First-principles data

Within PBEsol, AgSnCl3 (No. 148) is found to have a lowest optical phonon at the zone centre (negative if imaginary) of 36.84 cm⁻¹.

Within EAM (force field), Pt7Ag6 (No. 166) is found to have a lowest optical phonon at the zone centre (negative if imaginary) of 36.14 cm⁻¹.

Ta4Nb (No. 87) was studied in PBEsol, where its lowest optical phonon at the zone centre (negative if imaginary) equals 107.4 cm⁻¹.

Within PET-OMat-S (machine-learned potential), Mg5PdCu4 (P4/mmm) is found to have a lowest optical phonon at the zone centre (negative if imaginary) of 65.29 cm⁻¹.